DFT results

Compound, Symmetry, Method, Remark, Formation energy [eV per atom]
RbMgScCl6, P312, PET-OMAD-S (machine-learned potential), -, -2.1
ordered Zn₀.₂₅Cd₀.₇₅O₂, R3̄, r2SCAN+rVV10, -, -0.8
CrCu₃Se₄, P4̄3m, optB88-vdW, doubtful: it includes the strain energy of another functional's geometry, -0.3
GaInS₃TeZn, P1, r2SCAN+D3(BJ), doubtful: it includes the strain energy of another functional's geometry, -0.8
MgP₂Sr₂, Cmc2₁, PET-MAD-S 1.6 (machine-learned potential), -, -1.2
Cs2SrFeO6, Fm-3m, DFT (r2SCAN), not the ground state; doubtful, -1.3
CuGe₂Sr, R3̄m, DFT (PBEsol), -, -0.4
BGa₂InN₄, R3m, DFT-LDA, -, -0.5
Ce₃O₈Sn, Pm3̄m, optPBE-vdW, -, -3.1
Co₂Sb₂VW, P4̄m2, DFT (r2SCAN), -, 0.1
Li6NO5I, F-43m, r2SCAN+D3(BJ)-ATM, -, -1.5
GeLiSb, P6₃mc, DFT (PBEsol), -, -0.2
Al₃B₂P₅, Imm2, hybrid DFT (HSE06), -, -0.4
ordered Ba₀.₅Ca₀.₅As, P6̄m2, PET-OMAD-S (machine-learned potential), -, -1.1
Na₂Se₄SnZr, P2/m, DFT-LDA, -, -1.1
Fe₃PbSi₂, P6̄m2, AM05, doubtful: it includes the strain energy of another functional's geometry, 0.1
C₃NRu₄Ti₄, I4mm, hybrid DFT (HSE06), -, -0.8
HfN₂Sc, R3̄m, LAK, doubtful: it includes the strain energy of another functional's geometry, -2.0
Al₂InMg₂Rh, C2/m, DFT (PBEsol), -, -0.3
Al₂Ni₃Sn, P3̄m1, DFT-LDA, -, -0.5
BaFNSr, R3m, RPA@r2SCAN, -, -1.9
InSb₂ScSe₆, R3m, BEEF-vdW, -, -0.7
Hg₄MgSe₄Te, I4̄m2, DFT (r2SCAN), -, -0.5
ClF₂Na₃, P3̄m1, DFT (PBEsol), -, -2.4